| crystal | symmetry | case | functional | remark | net magnetic moment μ [μB per atom] | measured |
|---|---|---|---|---|---|---|
| Pd | - | (001) thin film, ~10 Å thick, outermost Pd replaced by Co | DFT-PBE | - | 1.02 | - |
| Mn3Pd3Si2Ge | P-6 | - | DFT (LDA) | - | 1.00 | - |
| NbO4V | Imm2 | (100) surface, slab thickness = 8.0 Å | r²SCAN+rVV10 | - | 0.33 | - |
| B2 MnNi | Pm-3m | (110) surface, slab thickness = 4.1 Å | revPBE | - | 2.24 | - |
| InMnO8V2 | C2/m | - | DFT (LDA) | - | 0.33 | - |
| GaMn | - | (110) thin film, ≈9-Å-thick layer, film plane {100} in the underlying cubic frame | WC | - | 1.18 | - |
| Nb2Se8TiV | C2/m | - | DFT-PBE | - | 0.19 | - |
| Fe3Ta | Fm-3m | - | r²SCAN+rVV10 | - | 1.43 | - |
| Te4TiV | P2/m | nanosheet, 2 monolayers | r²SCAN+D3(BJ) | - | 0.26 | - |
| AgIr | P4/mmm | - | LAK | doubtful | 0.64 | - |
| As2FeKMn | Cmme | (110) surface, slab thickness = 9.7 Å | DFT-PBEsol | - | 0.69 | - |
| Mn2SbTe5V | P3m1 | nanosheet, layer number N = 1 | DFT (LDA) | - | 1.27 | - |
| CaCo2As2 | I4/mmm | - | DFT-PBE | - | 0.26 | - |
| FeCoNi4B6 | Cm | - | DFT-PBE | - | 0.05 | - |
| rocksalt EuO | - | (110) surface, slab thickness = 8.8 Å | DFT-r2SCAN | - | 3.50 | - |
| MnNi2 | - | (110) thin film, ~8 Å thick, outermost Ni replaced by Fe | DFT-PBEsol | - | 2.36 | - |
| Fe3Pt | - | (111) thin film, ~11 Å thick, outermost Fe replaced by Mn | DFT (LDA) | - | 1.94 | - |
| Cu3Au-type MnPt3 | - | (111) surface, slab thickness = 6.8 Å | DFT-r2SCAN | - | 1.25 | - |
| CoFe | Cmmm | (100) surface, 5.6 Å film | DFT-PBEsol | - | 2.34 | - |
| MnZnS2 | P4/mmm | (110) surface, 7.3 Å film | DFT (LDA) | - | 1.09 | - |
| Co5Fe6Ni | Cmmm | (010) surface, slab thickness = 5.9 Å | DFT-PBEsol | - | 2.15 | - |
| CCrN3Ti3 | Cm | (010) surface, slab thickness = 4.5 Å | DFT-PBEsol | - | 0.05 | - |
| β-FeB | Pnma | (001) surface, 8.0 Å film | DFT-PBE | - | 0.92 | - |
| Co4Fe | Immm | (001) surface, slab thickness = 6.3 Å | vdW-DF-cx | - | 1.90 | - |
| HfO4V | P21 | (100) surface, slab thickness = 9.6 Å | PBEsol+U | - | 0.17 | - |
| MgMnGe | P4/nmm | (100) surface, 9.7 Å film | DFT-r2SCAN | - | 1.15 | - |
| Mn2SSe | P3m1 | (11-20) surface, slab thickness = 6.0 Å | DFT-PBEsol | not the ground state | 2.17 | - |
| ClFe2P | P4mm | - | DFT (LDA) | - | 1.05 | - |
| ClFTi | P63/mmc | (11-20) surface, slab thickness = 8.1 Å | DFT-PBEsol | - | 0.33 | - |
| Co2SnV | Fm-3m | - | DFT-PBE | - | 0.75 | saturation moment per atom = 0.302 μB (L2_1 Heusler) |
| FeNi | - | (001) thin film, approximately 9 Å in thickness, {10-10}-oriented in the parent hexagonal frame, ruthenium in place of the outermost iron | LDA (VWN) | - | 1.04 | - |
| B3Fe4 | C2/c | - | DFT-PBE | - | 0.94 | - |